With PET-OMat-S (machine-learned potential), we obtain for MnCoFe6Pd2Ni2 (Pm) (1 + 1 superlattice) a ΔEf of 0.03 eV per atom.

With r2SCAN, we obtain for ScCoC2 (Amm2) a ΔEf of -0.43 eV per atom.

Calculations on AgGaS2 (P3m1) with HSE06 yield a ΔEf of -0.48 eV per atom. Experiment gives AgGaS2 (I-42d) a formation enthalpy of -302.8 kJ/mol, or -0.7846 eV/atom (298 K, EMF).

Calculations on NaCuMnTeSe (P3m1) (3 + 3 superlattice) with r2SCAN yield a ΔEf of -0.72 eV per atom.

With LAK, we obtain for ordered CrCoSi0.5Ge0.5 (P-3m1) (4 + 4 superlattice) (remark: doubtful: it includes the strain energy of another functional's geometry) a ΔEf of 0.08 eV per atom.

Calculations on MnRhCoAl (F-43m) with r2SCAN yield a ΔEf of -0.59 eV per atom.

Calculations on NbRuO4 (Pmn21) (2 + 2 superlattice) with PBEsol yield a ΔEf of -1.93 eV per atom.

Calculations on Sc4Cu2ZnAl (R-3m) with r2SCAN yield a ΔEf of -0.36 eV per atom.

Calculations on TaVSi4 (P4/mmm) (1 + 1 superlattice) with PBEsol yield a ΔEf of -0.50 eV per atom.

With PBEsol, we obtain for LaCuAuGaGe (P-4m2) (2 + 2 superlattice) a ΔEf of -0.60 eV per atom.

Calculations on LaYIr2AlGa2 (Cm) (2 + 2 superlattice) with r2SCAN yield a ΔEf of -0.84 eV per atom.

Calculations on cubic perovskite BaNbO3 with RPA@r2SCAN yield a ΔEf of -3.06 eV per atom.

With PBEsol, we obtain for Ir3Sn (Pm-3m) a ΔEf of 0.05 eV per atom.

With r2SCAN, we obtain for Gd2NiZn3 (Pmm2) (remark: doubtful: it includes the strain energy of another functional's geometry) a ΔEf of -0.35 eV per atom.

With AM05, we obtain for Cr3Ge (P63/mmc) (remark: doubtful: it includes the strain energy of another functional's geometry) a ΔEf of 0.04 eV per atom.

With vdW-DF2, we obtain for Cs2PtH2 (I4/mmm) a ΔEf of -0.48 eV per atom.

With r2SCAN, we obtain for ordered Zr0.5Ti0.5Ir3 (Fm-3m) (1 + 1 superlattice) a ΔEf of -0.79 eV per atom.

With SOGGA, we obtain for ordered LaCuZn2Si0.5Ge0.5 (Pmm2) (1 + 1 superlattice) a ΔEf of -0.46 eV per atom.

Calculations on Pd2AgSn (Fm-3m) with LDA (remark: doubtful: it includes the strain energy of another functional's geometry) yield a ΔEf of -0.38 eV per atom.

Calculations on InSnBi (P3m1) with LDA yield a ΔEf of 0.06 eV per atom.

Calculations on ScNbC2 (P63/mmc) with r2SCAN yield a ΔEf of -0.69 eV per atom.

With r2SCAN, we obtain for Tb2CuInC (P4/mmm) (remark: doubtful: it includes the strain energy of another functional's geometry) a ΔEf of -0.36 eV per atom.

Calculations on AlB2-type CaSi2 with PET-OMAD-S (machine-learned potential) yield a ΔEf of -0.40 eV per atom. Experimentally, CaSi2 (R-3m) has a formation enthalpy of -151.04 kJ/mol.

With AM05, we obtain for TiTaV2Ge2 (P4mm) (remark: doubtful: it includes the strain energy of another functional's geometry) a ΔEf of -0.54 eV per atom.